First-principles data

[r²SCAN] uranium vanadium carbide UVC2 [Pnma, #62], uniaxially strained by +2.25% along [001], zero transverse strain: ⟨d_NN⟩ = 2.163 Å, minimum distance from C to its nearest neighbors = 2.068 Å, longest C bond length in the first coordination shell = 2.462 Å
[r²SCAN] cesium iridium fluoride Cs2IrF6 [Fm-3m, #225], under biaxial strain of +3% in the (111) plane, other dimensions fixed: ⟨d_NN⟩ = 2.243 Å, minimum distance from Cs to its nearest neighbors = 3.232 Å, longest Cs bond length in the first coordination shell = 3.297 Å